Computed values

Compound  Symmetry  Case  Functional  Result  experimental value
Lu3SbF12  P3m1, trigonal  -  r²SCAN  volume per atom 14.2 Å3/atom  -
MgCrSi2  P4/mmm  -  r²SCAN  site magnetic moment (max.) 2.59 μB; saturation magnetisation μ_0M_s 0.00 T; absolute spin polarisation at the Fermi level 0.0 %; ferromagnetic stabilization energy relative to the lowest competing magnetic order -39 meV per magnetic atom  -
Cs2LiScI6  Fm-3m, cubic  -  r²SCAN  volume per atom 41.0 Å3/atom  -
Ca2C6S  R-3m, rhombohedral  -  r²SCAN+rVV10  crystal density 2.47 g/cm³; crystal binding energy relative to isolated atoms 6.53 eV atom⁻¹; density of states at the Fermi energy 0.15 per eV per atom  -
CoBe  Pm-3m  -  r²SCAN  site magnetic moment (max.) 0.51 μB; saturation magnetisation μ_0M_s 0.31 T; absolute spin polarisation at the Fermi level 64 %  -
α-PdSn2  -  -  r²SCAN  crystal density 8.72 g/cm³; signed distance to the hull of all other phases (positive above) 7 meV atom⁻¹; crystal binding energy relative to isolated atoms 3.87 eV atom⁻¹; density of states at the Fermi energy 0.34 per eV per atom  -
Pb2(C2O4)Cl2  C2/m, monoclinic  -  r²SCAN+rVV10  crystal density 5.93 g/cm³; signed distance to the hull of all other phases (positive above) 43 meV atom⁻¹; crystal binding energy relative to isolated atoms 4.94 eV atom⁻¹  -
MgPd2Al2  P-3m1, trigonal  -  r²SCAN  net spin moment 0.00 Bohr magnetons per atom  -
Cu2B2O5  P-1  -  r²SCAN  volume per atom 10.2 Å3/atom  -
CeIr2Si2  I4/mmm, tetragonal  -  PBE  site magnetic moment (max.) 0.49 μB; saturation magnetisation μ_0M_s 0.07 T; absolute spin polarisation at the Fermi level 34 %; ferromagnetic stabilization energy relative to the lowest competing magnetic order 6 meV per magnetic atom  -
Cs2KCuO2  P42/mnm  -  r²SCAN  crystal density 4.28 g/cm³; signed distance to the hull of all other phases (positive above) 34 meV atom⁻¹; crystal binding energy relative to isolated atoms 3.09 eV atom⁻¹  -
Co6Ga5Ge3  R3m, rhombohedral  -  r²SCAN  crystal density 8.58 g/cm³; signed distance to the hull of all other phases (positive above) 31 meV atom⁻¹; crystal binding energy relative to isolated atoms 4.00 eV atom⁻¹; density of states at the Fermi energy 0.29 per eV per atom  -
MS2-lithium monoboride  -  -  r²SCAN  net spin moment 0.00 Bohr magnetons per atom  -
KTlAl2O4  P21  -  r²SCAN  net spin moment 0.00 Bohr magnetons per atom  -
NiCoF6  R-3, rhombohedral  -  r²SCAN+U  crystal density 4.14 g/cm³  -
TlLuMg2O5  P63/mmc  -  HSE06  computed band gap E_g 2.25 eV  -
Cr2CCl2  P-3m1, trigonal  -  r²SCAN  site magnetic moment (max.) 2.39 μB; saturation magnetisation μ_0M_s 0.00 T  -
LiAuO2  I4122, tetragonal  -  HSE06  computed band gap E_g 3.24 eV  -
YIrSi  P213  -  PBE  net spin moment 0.00 Bohr magnetons per atom  -
ZrMn6Sn4P2  P6/mmm, hexagonal  -  r²SCAN  volume per atom 18.0 Å3/atom  -
WBe2C2  P63/mmc  -  r²SCAN+rVV10  crystal density 9.29 g/cm³; signed distance to the hull of all other phases (positive above) 14 meV atom⁻¹; crystal binding energy relative to isolated atoms 6.57 eV atom⁻¹; density of states at the Fermi energy 0.06 per eV per atom  -
naquite (iron monosilicide)  -  -  r²SCAN  crystal density 6.41 g/cm³; crystal binding energy relative to isolated atoms 4.94 eV atom⁻¹; density of states at the Fermi energy 0.57 per eV per atom  density 6.1 g/cm³
CaSiO2(OH)2  Cc, monoclinic  -  r²SCAN+rVV10  K 86 GPa; elastic shear modulus 50 GPa; modulus of elasticity 126 GPa  -
LaBiAl2O6  Pmc21  gap: HSE06  the Bethe-Salpeter equation (on r²SCAN's bands)  BSE-calculated electron–hole binding energy of the lowest-lying spin-singlet exciton 0.289 eV; energy of the first bright exciton relative to the lowest singlet exciton 0.000 meV; total oscillator strength f_tot of the first bright exciton 0.15 per nm³; first bright exciton's oscillator strength in its most strongly absorbed polarisation 0.4 per nm³  -